Simulation summary

r2SCAN+rVV10 gives Ge-doped tetragonal Hf0.5Zr0.5O2 (P42/nmc) with 6.25% of the cation sites substituted (polar-phase (001) in-plane lattice, ε_∥ = +1%, this phase in its lowest-energy epitaxial orientation, single quasirandom Hf15Zr15Ge2O64 supercell) (remark: the tetragonal cell is distorted, and is tetragonal only on average) a mean q_B(Ge) of 2.51 e, a mean q_B(Hf) of 2.73 e, a mean q_B(Zr) of 2.69 e and a mean q_B(O) of -1.35 e.

r2SCAN+rVV10 gives antipolar orthorhombic (Pbca) ZrO2 doped with 6.25 cat.% Ge (polar-phase (001) in-plane lattice, ε_∥ = 0%, this phase in its lowest-energy epitaxial orientation, single quasirandom Zr30Ge2O64 supercell) a mean q_B(Ge) of 2.49 e, a mean q_B(Zr) of 2.69 e and a mean q_B(O) of -1.34 e.